First-principles data

We ran r2SCAN+rVV10 on rhombohedral MnTiO₃(101̄4)/rhombohedral NdAlO₃(112̄0) and found that its work of separation is 1.92 J/m², its shortest distance across is 1.95 Å and its interface dipole is 0.31 eV.
We ran r2SCAN+rVV10 on cubic PbSe(100)/stannite Cu₂CdGeTe₄(001) and found that its work of separation is 0.52 J/m², its shortest distance across is 2.42 Å and its interface dipole is -0.46 eV.
When bcc Nb(110)/rhombohedral B₆As(011̄2) is calculated with r2SCAN+rVV10 (remark: this method failed a lab check: work of separation), the work of separation is 3.98 J/m².
When cubic CdS(110)/ilmenite-type CaSnO₃(011̄2) is calculated with r2SCAN+rVV10, the work of separation is 0.63 J/m², the shortest distance across is 2.23 Å and the interface dipole is 0.88 eV.
When α-NdB₃O₆(101̄)/rhombohedral NaYS₂(101̄4) is calculated with r2SCAN+rVV10, the work of separation is 0.64 J/m², the shortest distance across is 2.41 Å and the interface dipole is 0.04 eV.
We ran r2SCAN+rVV10 on a Ta(110) coating on TiSi₂(001) (C54 type) (remark: this method failed its lab check) and found that its work of separation is 4.82 J/m², its work of adhesion (at most twice the metal's surface energy) is 4.82 J/m² and its contact angle is 47 degrees.
We ran r2SCAN+rVV10 on rhombohedral Pt₃Te₄(0001)/monoclinic HfO₂(101̄) (remark: this method failed a lab check: work of separation) and found that its work of separation is 0.51 J/m².
When orthorhombic V₃B₄(001)/cubic SrTiO₃(100) is calculated with r2SCAN+rVV10 (remark: this method failed a lab check: work of separation), the work of separation is 2.61 J/m².
We ran r2SCAN+rVV10 on hexagonal Ru(0001)/cubic Pd₃Sn(111) and found that its work of separation is 4.11 J/m², its shortest distance across is 2.77 Å and its contact potential is 0.20 eV.
When a Ta(110) coating on anti-CdI2-type Ta₂C(0001) is calculated with r2SCAN+rVV10, the work of separation is 5.80 J/m², the work of adhesion (at most twice the metal's surface energy) is 5.72 J/m², the contact angle is 0 degrees and the spacing is 2.43 Å.
When cubic TiC(100)/monoclinic LuNbO₄(110) is calculated with r2SCAN+rVV10 (remark: this method failed a lab check: work of separation), the work of separation is 0.97 J/m².
We ran r2SCAN+rVV10 on Fm-3m YSb(100) on Fm-3m GdSb(100) and found that its work of separation is 1.50 J/m², its shortest distance across is 3.10 Å and its contact potential is -0.02 eV.
We ran r2SCAN+rVV10 on antifluorite Ir₂P(111)/antifluorite Be₂C(111) (remark: this method failed a lab check: work of separation) and found that its work of separation is 1.81 J/m².
When Fm-3m CsF(100) on F-43m ZnS(110) is calculated with r2SCAN+rVV10, the work of separation is 0.33 J/m², the shortest distance across is 1.90 Å and the interface dipole is -1.68 eV.
We ran r2SCAN+rVV10 on P-4m2 AlInP2(001) [zincblende (100)] on Pnma YCuS2(100) and found that its work of separation is 0.63 J/m², its shortest distance across is 2.64 Å and its interface dipole is -0.18 eV.
When a Pt(111) coating on BaO-terminated cubic perovskite-type BaZrO₃(001) is calculated with r2SCAN+rVV10 (remark: this method failed a lab check: a work of adhesion's change between two substrates), the work of separation is 0.98 J/m², the work of adhesion (at most twice the metal's surface energy) is 0.98 J/m² and the contact angle is 122 degrees.